DFT results

Within detailed balance with unit sticking on r2SCAN+rVV10//rev-vdW-DF2, RuCp2 adsorbed on Ru(10-11) (remark: the same calculation in rev-vdW-DF2 missed its lab check on binding energies) is found to have a log10 k_des (s⁻¹) at 200 °C of -1.2, a log10 k_des (s⁻¹) at 300 °C of 1.9 and a log10 k_des (s⁻¹) at 400 °C of 3.9.
MoO2I2_ads on molybdenum (321) was studied in detailed balance with unit sticking on RPBE//rev-vdW-DF2 (remark: the same calculation in rev-vdW-DF2 missed its lab check on binding energies), where its log10 k_des (s⁻¹) at 200 °C equals -32.3, its log10 k_des (s⁻¹) at 300 °C equals -23.5 and its log10 k_des (s⁻¹) at 400 °C equals -17.4.
surface-bound CH3I on silicon-terminated tetragonal WSi2(112) was studied in detailed balance with unit sticking on r2SCAN+rVV10//rev-vdW-DF2 (remark: the same calculation in rev-vdW-DF2 missed its lab check on binding energies), where its log10 k_des (s⁻¹) at 200 °C equals 9.1, its log10 k_des (s⁻¹) at 300 °C equals 10.0 and its log10 k_des (s⁻¹) at 400 °C equals 10.6.
Within detailed balance with unit sticking on r2SCAN+rVV10//rev-vdW-DF2, SiHCl3 adsorbed on Si-terminated hexagonal MoSi2(10-11) (remark: the same calculation in rev-vdW-DF2 missed its lab check on binding energies) is found to have a log10 k_des (s⁻¹) at 200 °C of 12.0, a log10 k_des (s⁻¹) at 300 °C of 12.6 and a log10 k_des (s⁻¹) at 400 °C of 13.0.
Within detailed balance with unit sticking on rev-vdW-DF2, ZrCl3 adsorbed on Si-terminated ZrSi2(021) (axes c < a < b) (remark: this method missed its lab check on binding energies) is found to have a log10 k_des (s⁻¹) at 200 °C of -18.0, a log10 k_des (s⁻¹) at 300 °C of -11.8 and a log10 k_des (s⁻¹) at 400 °C of -7.5.
surface-bound SiF3N(CH3)2 on silicon-terminated C54-TiSi2(111) was studied in detailed balance with unit sticking on optB88-vdW//rev-vdW-DF2 (remark: the same calculation in rev-vdW-DF2 missed its lab check on binding energies), where its log10 k_des (s⁻¹) at 200 °C equals 11.0, its log10 k_des (s⁻¹) at 300 °C equals 11.9 and its log10 k_des (s⁻¹) at 400 °C equals 12.6.
Within detailed balance with unit sticking on optB88-vdW//rev-vdW-DF2, CoF2_ads on cobalt (0001) (remark: the same calculation in rev-vdW-DF2 missed its lab check on binding energies) is found to have a log10 k_des (s⁻¹) at 200 °C of -11.9, a log10 k_des (s⁻¹) at 300 °C of -6.9 and a log10 k_des (s⁻¹) at 400 °C of -3.4.
CH3CH(CH3)OH adsorbed on Cu(111) was studied in detailed balance with unit sticking on r2SCAN+rVV10//rev-vdW-DF2 (remark: the same calculation in rev-vdW-DF2 missed its lab check on binding energies), where its log10 k_des (s⁻¹) at 200 °C equals 9.0, its log10 k_des (s⁻¹) at 300 °C equals 10.2 and its log10 k_des (s⁻¹) at 400 °C equals 11.0.
Within detailed balance with unit sticking on optB88-vdW//rev-vdW-DF2, TiCl3/γ-TiAl(110) (Al-terminated) (remark: the same calculation in rev-vdW-DF2 missed its lab check on binding energies) is found to have a log10 k_des (s⁻¹) at 200 °C of -10.9, a log10 k_des (s⁻¹) at 300 °C of -5.9 and a log10 k_des (s⁻¹) at 400 °C of -2.5.
surface-bound SiClF3 on silicon-terminated CoSi2(111) was studied in detailed balance with unit sticking on r2SCAN+rVV10//rev-vdW-DF2 (remark: the same calculation in rev-vdW-DF2 missed its lab check on binding energies), where its log10 k_des (s⁻¹) at 200 °C equals 13.1, its log10 k_des (s⁻¹) at 300 °C equals 13.4 and its log10 k_des (s⁻¹) at 400 °C equals 13.7.
NH3_ad on N-term. ε-TaN(10-11) was studied in detailed balance with unit sticking on RPBE//rev-vdW-DF2 (remark: the same calculation in rev-vdW-DF2 missed its lab check on binding energies), where its log10 k_des (s⁻¹) at 200 °C equals 3.7, its log10 k_des (s⁻¹) at 300 °C equals 5.7 and its log10 k_des (s⁻¹) at 400 °C equals 7.1.
Al(acac)(CH3)2 on the Al/Co-terminated CoAl(110) surface (acac: acetylacetonate) was studied in detailed balance with unit sticking on optB88-vdW//rev-vdW-DF2 (remark: the same calculation in rev-vdW-DF2 missed its lab check on binding energies), where its log10 k_des (s⁻¹) at 200 °C equals 2.1, its log10 k_des (s⁻¹) at 300 °C equals 5.5 and its log10 k_des (s⁻¹) at 400 °C equals 7.9.
Within detailed balance with unit sticking on r2SCAN+rVV10//rev-vdW-DF2, WCl6_ads on tungsten (110) (remark: the same calculation in rev-vdW-DF2 missed its lab check on binding energies; some starts fell apart, so it may be short-lived) is found to have a log10 k_des (s⁻¹) at 200 °C of -24.0, a log10 k_des (s⁻¹) at 300 °C of -17.1 and a log10 k_des (s⁻¹) at 400 °C of -12.3.
Within detailed balance with unit sticking on rev-vdW-DF2, CH3NC(CH3)NCH2 adsorbed on the Al/Ni termination of NiAl(110) (remark: this method missed its lab check on binding energies) is found to have a log10 k_des (s⁻¹) at 200 °C of -5.7, a log10 k_des (s⁻¹) at 300 °C of -1.4 and a log10 k_des (s⁻¹) at 400 °C of 1.6.
Within detailed balance with unit sticking on optB88-vdW//rev-vdW-DF2, Ir(MeCp)(chd) adsorbed on Ir(111) (chd: 1,3-cyclohexadiene) (remark: the same calculation in rev-vdW-DF2 missed its lab check on binding energies) is found to have a log10 k_des (s⁻¹) at 200 °C of 5.0, a log10 k_des (s⁻¹) at 300 °C of 7.3 and a log10 k_des (s⁻¹) at 400 °C of 8.9.
Within detailed balance with unit sticking on optB88-vdW//rev-vdW-DF2, cyclo-C(CHCH3)CHCHCHCH_ads at the Rh(111) surface (remark: the same calculation in rev-vdW-DF2 missed its lab check on binding energies) is found to have a log10 k_des (s⁻¹) at 200 °C of -17.7, a log10 k_des (s⁻¹) at 300 °C of -11.3 and a log10 k_des (s⁻¹) at 400 °C of -6.8.
Within detailed balance with unit sticking on r2SCAN+rVV10//rev-vdW-DF2, surface-bound (CH3)3CNH2 on silicon-terminated Mo5Si3(110) (remark: the same calculation in rev-vdW-DF2 missed its lab check on binding energies) is found to have a log10 k_des (s⁻¹) at 200 °C of 6.4, a log10 k_des (s⁻¹) at 300 °C of 8.2 and a log10 k_des (s⁻¹) at 400 °C of 9.5.
Al(CH3CH(CH2)CH3)2(hfac) adsorbed on Al-terminated θ-CuAl2(001) (hfac: hexafluoroacetylacetonate) was studied in detailed balance with unit sticking on optB88-vdW//rev-vdW-DF2 (remark: the same calculation in rev-vdW-DF2 missed its lab check on binding energies), where its log10 k_des (s⁻¹) at 200 °C equals -11.2, its log10 k_des (s⁻¹) at 300 °C equals -5.6 and its log10 k_des (s⁻¹) at 400 °C equals -1.8.
Within detailed balance with unit sticking on rev-vdW-DF2, surface-bound MoF3 on silicon-terminated Mo3Si(110) (remark: this method missed its lab check on binding energies) is found to have a log10 k_des (s⁻¹) at 200 °C of -21.5, a log10 k_des (s⁻¹) at 300 °C of -14.7 and a log10 k_des (s⁻¹) at 400 °C of -9.9.
SiH2I2 adsorbed on Si-terminated NbSi2(10-12) was studied in detailed balance with unit sticking on optB88-vdW//rev-vdW-DF2 (remark: the same calculation in rev-vdW-DF2 missed its lab check on binding energies; an adsorbate has partly split; some starts fell apart, so it may be short-lived), where its log10 k_des (s⁻¹) at 200 °C equals 1.5, its log10 k_des (s⁻¹) at 300 °C equals 4.1 and its log10 k_des (s⁻¹) at 400 °C equals 5.9.
surface-bound AlF3 on aluminum-terminated RuAl(100) was studied in detailed balance with unit sticking on r2SCAN+rVV10//rev-vdW-DF2 (remark: the same calculation in rev-vdW-DF2 missed its lab check on binding energies), where its log10 k_des (s⁻¹) at 200 °C equals -14.4, its log10 k_des (s⁻¹) at 300 °C equals -8.9 and its log10 k_des (s⁻¹) at 400 °C equals -5.1.
surface-bound AlH2(CH3) on aluminum-terminated Al3Ti(110) was studied in detailed balance with unit sticking on RPBE//rev-vdW-DF2 (remark: the same calculation in rev-vdW-DF2 missed its lab check on binding energies), where its log10 k_des (s⁻¹) at 200 °C equals 2.4, its log10 k_des (s⁻¹) at 300 °C equals 5.0 and its log10 k_des (s⁻¹) at 400 °C equals 6.8.
Within detailed balance with unit sticking on rev-vdW-DF2, N(CH3)3/δ-Ni2Si(100) (Ni-terminated, axes b < a < c) (remark: this method missed its lab check on binding energies) is found to have a log10 k_des (s⁻¹) at 200 °C of 1.7, a log10 k_des (s⁻¹) at 300 °C of 4.3 and a log10 k_des (s⁻¹) at 400 °C of 6.0.
CH3CHCHC(CH3)O adsorbed on the Al/Rh termination of RhAl(110) was studied in detailed balance with unit sticking on rev-vdW-DF2 (remark: this method missed its lab check on binding energies), where its log10 k_des (s⁻¹) at 200 °C equals 1.2, its log10 k_des (s⁻¹) at 300 °C equals 4.3 and its log10 k_des (s⁻¹) at 400 °C equals 6.5.